Computed values

According to DFT-PBEsol, ordered Nb0.5Ta0.5VO4 [No. 6] (remark: doubtful: it includes the strain energy of another functional's geometry) has a formation energy referenced to the P2/m phases of NbV3O8 and NbTa3O8 of -52.45 meV atom⁻¹.